DFT results

Pt2GeSi [#26], neutral missing platinum atom (v_Pt) (site 3 of 4), relative to the pure elements, supercell of 32 atoms | rev-vdW-DF2 (remark: doubtful: it includes the strain energy of another functional's geometry) | defect formation energy 1.24 eV
Ca2Zn3GaGe4 [P-4m2], neutral C interstitial, 30-atom cell, from the pure elements | HSE06 (remark: doubtful: it includes the strain energy of another functional's geometry) | defect formation energy 2.97 eV
Ca2AgGa3Al4 [#115], neutral calcium interstitial (Ca_i), relative to the pure elements, supercell of 30 atoms | vdW-DF3-opt1 (remark: doubtful: it includes the strain energy of another functional's geometry) | defect formation energy 2.37 eV
Hf2SnSe5Te [#8], neutral tin antisite on the hafnium site (Sn_Hf) (next to 5 Se and 1 Te), relative to the pure elements, supercell of 27 atoms | r2SCAN+rVV10 (remark: doubtful: it includes the strain energy of another functional's geometry) | defect formation energy 3.41 eV
Ni2Au3CuSn6 [#164], neutral copper antisite on the tin site (Cu_Sn) (site 2 of 3), relative to the pure elements, supercell of 36 atoms | PET-OMat-S (machine-learned potential) | defect formation energy 1.03 eV
Ga5AlNP5 [#6], neutral lithium interstitial (Li_i), relative to the pure elements, supercell of 24 atoms | PBEsol+D3(BJ) (remark: doubtful: it includes the strain energy of another functional's geometry) | defect formation energy -0.13 eV
Ta2TiC3 [#164], neutral missing carbon atom (v_C) (site 3 of 4), relative to the pure elements, supercell of 48 atoms | HSE06 (remark: doubtful: it includes the strain energy of another functional's geometry) | defect formation energy 0.94 eV
Pt3S2Se2Te2 [C2/m], neutral Pt interstitial, 27-atom cell, from the pure elements | optB88-vdW (remark: doubtful: it includes the strain energy of another functional's geometry) | defect formation energy 1.67 eV
TaW2Mo [Imm2], neutral W-on-Mo antisite, 36-atom cell, from the pure elements | r2SCAN | defect formation energy 0.04 eV
Sr3HfAl2O9 [#164], neutral missing oxygen atom (v_O) (next to 1 Al and 1 Hf), relative to the pure elements, supercell of 45 atoms | PBEsol (remark: doubtful: the cell isn't fully relaxed) | defect formation energy 0.23 eV
La5Sn3Cl [#193], neutral missing tin atom (v_Sn), relative to the pure elements, supercell of 36 atoms | PET-OMAD-S (machine-learned potential) | defect formation energy 2.30 eV
Sr2Au4InSi3 [#115], neutral missing gold atom (v_Au) (site 1 of 3), relative to the pure elements, supercell of 30 atoms | r2SCAN | defect formation energy 1.18 eV
Sr2RuGaN [P4/mmm], neutral Sr vacancy, 30-atom cell, from the pure elements | PBEsol | defect formation energy 0.60 eV
MnAuCuAl [#216], neutral gold antisite on the manganese site (Au_Mn), relative to the pure elements, supercell of 32 atoms | PBEsol | defect formation energy 0.13 eV
In3GaS4Te2 [#8], neutral missing indium atom (v_In) (site 3 of 3), relative to the pure elements, supercell of 30 atoms | HSE06 (remark: doubtful: it includes the strain energy of another functional's geometry) | defect formation energy 2.67 eV
KTl [#64], neutral missing potassium atom (v_K) (next to 4 K and 6 Tl), Tl-rich limit, 24-atom supercell | TM (remark: doubtful: it includes the strain energy of another functional's geometry) | defect formation energy 0.94 eV
Ga4PAs3 [P3m1], neutral P-on-Ga antisite (site 7 of 8), 48-atom cell, from the pure elements | BEEF-vdW (remark: doubtful: it includes the strain energy of another functional's geometry) | defect formation energy 2.48 eV
CsNaSe [#129], neutral selenium interstitial (Se_i), relative to the pure elements, supercell of 24 atoms | HSE06 (remark: doubtful: it includes the strain energy of another functional's geometry) | defect formation energy 0.58 eV
NbW3Mo2 [#123], neutral missing molybdenum atom (v_Mo), relative to the pure elements, supercell of 24 atoms | optB88-vdW (remark: doubtful: it includes the strain energy of another functional's geometry) | defect formation energy 3.30 eV
Ti3FeS6 [P-31c], neutral Ti interstitial, 40-atom cell, from the pure elements | MACE-MPA-0 (machine-learned potential) | defect formation energy -1.89 eV
UCdO4 [Cmmm], neutral Cd vacancy, 24-atom cell, from the pure elements | PBEsol | defect formation energy 5.16 eV
MnAu2Al [#123], neutral missing gold atom (v_Au), relative to the pure elements, supercell of 32 atoms | MACE-MPA-0 (machine-learned potential) (remark: not the ground state) | defect formation energy 0.81 eV
Ta3Mo5 [R3m], neutral Ta-on-Mo antisite (site 1 of 5), 32-atom cell, Ta-rich | PET-OMat-S (machine-learned potential) | defect formation energy -0.44 eV
Mg2Ir5B2As [#127], neutral magnesium antisite on the iridium site (Mg_Ir) (14-fold site), relative to the pure elements, supercell of 40 atoms | r2SCAN | defect formation energy 0.84 eV
CrNiGe [#63], neutral missing germanium atom (v_Ge), relative to the pure elements, supercell of 24 atoms | r2SCAN | defect formation energy 1.76 eV
NbAuAl [#107], neutral missing aluminum atom (v_Al), relative to the pure elements, supercell of 27 atoms | PBEsol | defect formation energy 1.80 eV
GeSi8C3 [#25], neutral missing silicon atom (v_Si) (site 2 of 5), relative to the pure elements, supercell of 48 atoms | AM05 (remark: doubtful: it includes the strain energy of another functional's geometry) | defect formation energy 0.94 eV
Nb2MoAlC2 [#156], neutral molybdenum antisite on the aluminum site (Mo_Al) (next to 6 Al, 3 Mo and 3 Nb), relative to the pure elements, supercell of 48 atoms | SevenNet-0 (machine-learned potential) | defect formation energy 0.94 eV
EuPt2Si2 [#69], neutral silicon antisite on the platinum site (Si_Pt), relative to the pure elements, supercell of 30 atoms | HSE06 (remark: doubtful: it includes the strain energy of another functional's geometry) | defect formation energy 1.89 eV
MgLa2Cu3Zn4 [#115], neutral missing copper atom (v_Cu) (8-fold site), relative to the pure elements, supercell of 30 atoms | OFR2 (remark: doubtful: it includes the strain energy of another functional's geometry) | defect formation energy 0.78 eV
Ta2CrS6 [#12], neutral missing sulfur atom (v_S) (next to 1 Cr and 2 Ta), relative to the pure elements, supercell of 36 atoms | HSE06 (remark: doubtful: it includes the strain energy of another functional's geometry) | defect formation energy 2.37 eV
Ru2IrCuAl4 [#123], neutral missing iridium atom (v_Ir), relative to the pure elements, supercell of 32 atoms | r2SCAN+rVV10 | defect formation energy 2.16 eV